Calculated properties

| crystal | case | method | remark | mean reaction energy (from zero up to this coverage) [eV] |
|---|---|---|---|---|
| GaN(101̄0) with one OH on each top Ga and one H on each top N, after 1.0 OH per nm² are replaced by Cl | reaction OH(surface) + HCl(g) → Cl(surface) + H2O(g), 0.99 nm² cell | rev-vdW-DF2//r2SCAN+rVV10 | not checked against measurements | -0.53 |